Computed values

| Compound | Symmetry | Method | Remark | Result |
|---|---|---|---|---|
| Li2GeF6 | P42/mnm | DFT-r2SCAN | without LO-TO splitting | highest optical phonon frequency at Γ 670 1/cm |
| AlSnSbO6 | P312 | DFT-r2SCAN | - | total magnetic moment per atom 0.00 μB per atom |